formula & symmetry & system & experiment & functional & result \\
\hline
NbO & Pm$\bar{3}$m & - & formation enthalpy = -97.2 kcal/mol & MACE-MPA-0 (machine-learned potential) & heat of formation -2.1 eV per atom \\
Pt$_2$Bi$_3$Sb(0001) & R$\bar{3}$ & 4.0 Å thin film & - & DFT (PBEsol) & electron work function 3.9 eV \\
FeNiB$_2$ & Amm2 & substitutional Co on the Ni site, 1 out of 6 & - & DFT (PBEsol) & DOS within ~0.4 eV of E$_F$ 0.461 states/eV per atom; spin polarisation of the electronic states near the Fermi level -6.60 %; total spin magnetic moment of the cell 4.206 μB; maximum spin magnetic moment on a single atom 0.788 μB \\
B2 RuSi(110) & - & 6.2 Å thin film & - & MACE-MPA-0 (machine-learned potential) & surface energy per unit area 1.8 J m-2 \\
TiO$_2$-B(100) & - & 11.6 Å thin film & TiO2 (phase not stated): ionisation energy = 7.3 eV & DFT (PBE) & ionization potential 6.1 eV \\
W$_2$MoGeSi$_5$(010) & Cm & 6.8 Å thin film & - & DFT (PBEsol) & average nearest-neighbour interatomic distance 2.542 Å; slab thickness between the outermost nuclei 4.963 Å; minimum interatomic distance 2.494 Å \\
ordered Ge$_{0.5}$Si$_{0.5}$O$_2$ & P2$_1$/c & - & - & DFT (PBEsol) & calculated energy band gap 2.6 eV \\
Pt$_2$CuAl & P4/mmm & substitutional Ge on the Al site, 1 out of 8 & - & BLYP & DOS within ~0.4 eV of E$_F$ 0.204 states/eV per atom \\
YIn2N3 & P-3m1 & (10-10) surface, 11.8 Å film & - & DFT (PBE) & average nearest-neighbour interatomic distance 2.258 Å; slab thickness between the outermost nuclei 10.41 Å; minimum interatomic distance 2.155 Å \\
HfZrO$_3$S & Pmm2 & neutral S-site vacancy, 24-site supercell, all Δμ = 0 relative to the elemental phases & - & DFT (PBEsol) & formation energy 4.1 eV \\
GaBBi$_2$ & P3m1 & neutral Ga self-interstitial, periodic cell with 36 atoms & - & DFT (PBE) & DOS within ~0.4 eV of E$_F$ 0.277 states/eV per atom \\
BaCd$_2$P$_2$(11$\bar{2}$0) & P$\bar{3}$m1 & 4.5 Å thin film & - & HSE06@PBE & ionization potential 4.3 eV \\
CuPt-ordered Ga$_{0.5}$Al$_{0.5}$As(11$\bar{2}$0) & R3m & 10.2 Å thin film & - & r2SCAN meta-GGA & EA 4.3 eV \\
Hf$_2$ZrS$_4$Te$_2$ & C2/m & 2D sheet, 1-layer slab & - & HSE06@PBE & calculated lowest direct band-gap energy E$_{dir}$ 2.039 eV \\
MgGaN & P4/nmm & - & - & DFT (PBEsol) & DOS within ~0.2 eV of E$_F$ 0.085 states/eV per atom \\
In4GaSbAs4 & Imm2 & - & - & DFT (PBEsol) & calculated energy band gap 0.0 eV \\